HSE06-D3(BJ)//r2SCAN+rVV10 gives the etch step (*Si)SiBr3 + *Si-Br → *Si-*Si + SiBr4(g), where the two that stay were already bonded before the step (SiBr4 leaving, with a neighbour's Br; once the site has reacted with 2 HBr) on Si(100)-(2×1), with one Br on each dimer atom (1.18 nm² cell) (remark: not checked against measurements; includes the strain of a crowded layer) a reaction energy to the separated products, at the best site found of 0.98 eV and a reaction energy with the adsorbed products as the final state of 0.24 eV.
DLPNO-CCSD(T)/CBS//B3LYP-D4 plus ωB97M-V/SMD solvation gives the aq. reaction producing GeCl(OH)$_{3}$ + SH(GeH$_{3}$) from HCl + Ge(OH)$_{3}$(SGeH$_{3}$) (1 M in pure H2O, no dissociation, no explicit solvent waters) (remark: checked against only a few measurements) a reaction free energy at 25 °C of -21.6 kJ/mol.
rev-vdW-DF2 predicts that substitutional Ga at the Si site 2.1 Å below the Ru/Si-terminated CsCl-type RuSi(110) surface (remark: this method missed its lab check on pure metals) has a substitution energy of Ga for Si (Ga referenced to gas-phase GaH$_{3}$ minus 3/2 H$_{2}$, Si to solid Si) of -0.85 eV and an energy of segregation from the corresponding site 4.2 Å deep to this site (negative if favorable) of 0.16 eV.
rev-vdW-DF2 on r2SCAN+rVV10 geometries gives the reaction Si-H + HBr → Si-Br + H2 of one molecule with one Si-H bond in a-SiN:H ([H] = 20 at.%, cell composition Si$_{44}$N$_{62}$H$_{26}$) (for one typical Si–H bond of length 1.47 Å, with Si bound to 1 H and 3 N and the departing H bound to 1 Si) (remark: not checked against measurements; the glass is a bond-switching model) a relative energy ΔE of the reactant complex (free gas + empty glass = 0) of 0.57 eV.
r2SCAN+rVV10 predicts that antipolar orthorhombic (Pbca) HfO2 (clamped to the polar phase's (001) plane at -1% biaxial strain, in its own lowest orientation) has an average volume per cation of 32.61 Å3 and a mean biaxial stress (tension positive) of -3.3 GPa.
ωB97M-V//PBE0-D3(BJ) gives the gas-phase reaction RuF5 + NH3 → RuF4(NH2) + HF (remark: not checked against measurements) a reaction enthalpy at 298 K of -91.5 kJ/mol, a free energy change ΔG for the reaction at 298 K, 1 bar of -86 kJ/mol, a free energy change ΔG for the reaction at 500 K, 1 bar of -83 kJ/mol and a free energy change ΔG for the reaction at 700 K, 1 bar of -81 kJ/mol.
ωB97M-V/SMD//B3LYP-D4 with 12 explicit outer waters gives the aqueous half-reaction [VO2Cl2(OH)]²⁻ + H⁺ + e⁻ ⇌ [VOCl2(OH)2]²⁻ (remark: the method's mean absolute error on like measurements is 0.19 V) a standard half-cell reduction potential versus SHE of 1.11 V.
transition-state theory on optB88-vdW//r2SCAN+rVV10 (no better than guessing on published processes) gives the initial uptake of bis(ethylcyclopentadienyl)ruthenium after the inhibitor benzaldehyde (100 Pa; a layer with a one-molecule gap in each cell wherever it stays) on clean Ru(0001) vs. SiOCH modelled as methylated a-SiO$_{2}$ with 2.8 Si-CH$_{3}$/nm² and 1.4 OH/nm² (p$_{precursor}$ = 10 Pa) (remark: r2SCAN+rVV10 missed its lab check on sticking probabilities; first steps on ideal surfaces, not a film's selectivity; one patch of a glass that a learned potential made; the limits are for a further step that takes 1 s or no time; the slab may have a lower form; this approach missed its lab check on selectivity; uptake on Ru(0001) may be too high; uptake on SiOCH is rough) a minimum log10 ratio of the uptake rate on Ru(0001) to that on SiOCH at 150 °C of 14.4 and an upper limit of the common logarithm of the uptake rate on Ru(0001) divided by that on SiOCH, 150 °C of 18.1.
DFT-r2SCAN gives interstitial C in α-quartz SiO2 (space group P3221) (charge +2) (remark: metastable, as the same atoms form a lower defect) a Bader charge of one Si atom 0.9 Å from the defect center of 3.09 e, a Bader charge of one O atom 1.7 Å from the defect center of -1.33 e, a Bader charge of one O atom 1.9 Å from the defect center of -1.60 e, a q$_{Bader}$(O) for one atom 2.0 Å from the defect center (lower of 2 distinct values at this distance) of -1.57 e, a Bader charge on a single O atom at 2.0 Å from the defect centre, the higher of 2 distinct values there of -1.34 e and a Bader charge of one O atom 2.6 Å from the defect center of -1.64 e.
HSE06 on r2SCAN+rVV10 geometries predicts that wz-Al$_{0.67}$Sc$_{0.33}$N with a cation-site La concentration of 16.7% ((0001) thin film, +3% epitaxial strain, one Al$_{24}$Sc$_{16}$La$_{8}$N$_{48}$ SQS supercell, lowest unconstrained path found for ferroelectric switching of 48 f.u.) has a calculated electronic band gap (at the transition state) of 3.1 eV.
r2SCAN+rVV10 predicts that the reaction B-O + H2 → B-H + H-O of one molecule with one B-O bond in borophosphosilicate glass (Si$_{28}$B$_{6}$P$_{4}$O$_{75}$, B:P:Si = 3:2:14) (at one 1.37 Å bond picked for a low transition state, with the attacked B bonded to 3 O, and the leaving O to 1 B and 1 Si at an angle of 129° to the bond, at the transition state) (remark: the glass is a bond-switching model; the highest of 2 saddles) has an atoms-in-molecules (AIM) charge on the B undergoing attack of 2.38 e, an atoms-in-molecules (AIM) net charge of the leaving oxygen of -1.53 e, a Bader charge q of the attacking H from the incoming molecule of -0.53 e and a net atomic charge of the transferred H from Bader analysis of 0.51 e.
r2SCAN+rVV10 gives the reaction Si2H6(g) → SiH3* + SiH3* (dissociative adsorption) at the two atoms of one dimer (bare Si and bare Si) on H-passivated Si(001)-2×1, except at the reaction site, with a single Ge atom in the closest non-bonded top-layer site of the same type (cell cross-section 2.36 nm² parallel to the surface) (remark: not checked against measurements) an E$_{ads}$ of the unreacted molecule (negative = bound) of -0.42 eV and a reaction energy with the separated reactants as the zero of energy, to the product of -2.69 eV.
RPBE//rev-vdW-DF2 predicts that an adlayer of MeCp on Hf/N-terminated HfN(100) (1.03 nm² of surface per periodic cell) (remark: not checked against measurements; the program warned about an electronic state) has an average formation energy per adsorbate at a coverage of 2.9 nm⁻², relative to gas-phase CH$_{4}$ and H$_{2}$ of 6.85 eV and an average formation energy per adsorbate at a coverage of 3.9 nm⁻², relative to gas-phase CH$_{4}$ and H$_{2}$ of 7.12 eV.
PBEsol ΔSCF on r2SCAN+rVV10 geometries predicts that a C atom (in C5H5; bonded to H and 2 C, and to Co of the surface; one of 5 alike) of reacted MgCp2 (split into C5H5Mg (on Co) and C5H5 (on Co)) on pristine Co(0001) (at a coverage of 1.19/nm²) (remark: not checked against measurements; other products may be lower) has a core-level C 1s binding-energy shift (relative to C bonded to H, 2 C and Mg in gaseous MgCp2, after adding the adsorbate-free surface's work function) of -0.88 eV.
rev-vdW-DF2 predicts that AlH$_{2}$* → AlH* + H* on Al/Rh-terminated RhAl(110) (remark: this method missed its lab check) has an activation barrier relative to the adsorbed reactant of 0.04 eV.
r2SCAN + spin-orbit coupling + Boltzmann transport with a constant mean free path gives MoNiP$_{8}$ (space group No. 163) (DFT-r2SCAN optimised crystal structure) (remark: the same calculation in r2SCAN missed its lab check; the mean Hall coefficient's sign depends on the scattering that is assumed) an ordinary Hall effect (OHE) coefficient in a weak a-axis magnetic field at 295 K (negative for electrons) of 8.13 ×10⁻¹⁰ m³/C, a weak-field ordinary Hall constant at 295 K for a c-axis field (positive if hole-like) of 17.5 ×10⁻¹⁰ m³/C and an orientation-averaged normal Hall coefficient at 295 K (low field, negative for n-type conduction) of 11.3 ×10⁻¹⁰ m³/C.
r2SCAN+rVV10 gives a C atom (bonded to O and W, and to 2 Si and Co of the surface) of intact adsorbed W(CO)6 on bare CoSi2(111), ending in a Si-Co-Si trilayer (coverage 0.91 per nm²) (remark: partly dissociated, with a bond stretched by over 18%; at best metastable, as a reacted form is lower) an internuclear distance of the carbon-oxygen bond of 1.39 Å, an internuclear distance of the carbon-tungsten bond of 2.52 Å, a min. C-Si bond length (to surface) of 1.97 Å, a max. C-Si bond length (adsorbate-substrate) of 2.17 Å, a d(C–Co_surf) of 2.01 Å and a z coordinate relative to the highest non-hydrogen atom of the slab without adsorbate of 0.8 Å.
r2SCAN-D4//ωB97X-D3(BJ) gives the unimolecular gas-phase decomposition of Ti(NH$_{2}$) to Ti + NH$_{2}$ (remark: not checked against measurements; a ground state's spin is unsure) a bond dissociation energy (BDE) at 0 K of 3.99 eV.
ωB97M-V//ωB97X-D3(BJ) predicts that gaseous SnMe2(OH) (name: hydroxodimethyltin) has a Sn 5p weight in the excess-electron MO of the relaxed anion of 48 %, a Sn 5s weight in the excess-electron MO of the relaxed anion of 24 %, a C 2p weight in the excess-electron MO of the relaxed anion of 16 %, a H 1s weight in the excess-electron MO of the relaxed anion of 6 % and a √⟨r²⟩ of the excess-electron orbital at the anion's equilibrium structure of 2.0 Å.
r2SCAN+rVV10 gives a free-standing (010) slab of monoclinic (P21/c) ZrO$_{2}$ with 5 cation layers (adsorbate-free) (remark: not checked against measurements; it may have no barrier to the lower form; only metastable) an average nearest-neighbour bond length in cation plane 1 starting from the higher-vacuum-level face of 2.092 Å, an average nearest-neighbour bond length in cation plane 2 starting from the higher-vacuum-level face of 2.146 Å, an average nearest-neighbour bond length in cation plane 3 starting from the higher-vacuum-level face of 2.141 Å, an average nearest-neighbour bond length in cation plane 4 starting from the higher-vacuum-level face of 2.149 Å and an average nearest-neighbour bond length in cation plane 5 starting from the higher-vacuum-level face of 2.068 Å.
HSE06-D3(BJ)//r2SCAN+rVV10 predicts that the reaction Y(CH3)3* → Y vacancy + Y(CH3)3(g) at a top Y atom (originally bonded to 3 O and 3 F) on fluorinated (111) facet of bixbyite Y$_{2}$O$_{3}$ carrying 3.1 F per square nanometre (simulation cell with a 1.94 nm² cross-section parallel to the surface) (remark: not checked against measurements; a state may be metastable) has an energy required for desorption of the etch product of 7.78 eV.
r2SCAN-D4//ωB97M-V gives the gas-phase reaction Co(Me-amd)2 → CoH(Me-amd) + CH3NC(CH3)NCH2 (Me-amd: N,N'-dimethylacetamidinate) (remark: the same calculation in ωB97M-V missed its lab check on main-group barriers; the saddle lies below the separated products; a ground state's spin is unsure; a bond opens before this saddle, over an unknown barrier) an activation enthalpy ΔH‡ at 298 K, one step of 145.6 kJ/mol.
HSE06 on r2SCAN geometries gives Fd-3m Si with [Al_Si] = 1.5×10²¹ cm⁻³ (3.12% of lattice sites) (periodically repeated neutral dopants, lattice constants fixed at the undoped r2SCAN values, no SOC) (remark: not checked against measurements) a distance of the Fermi level below the top of the valence band when as many holes are added to the undoped host's rigid bands of 0.394 eV and a rigid-band DOS at E$_{F}$ of the host at the same p-type carrier concentration of 6.3e+21 per eV per cm³.
optB88-vdW//rev-vdW-DF2 gives the dissociation of adsorbed CH$_{3}$CH$_{2}$CH$_{3}$ into adsorbed CH$_{3}$CH$_{2}$CH$_{2}$ and H on Ir(211) (remark: the same calculation in rev-vdW-DF2 missed its lab check) an activation barrier relative to the adsorbed reactant of 0.38 eV and a transition-state energy referenced to the vapour-phase reactant of -0.19 eV.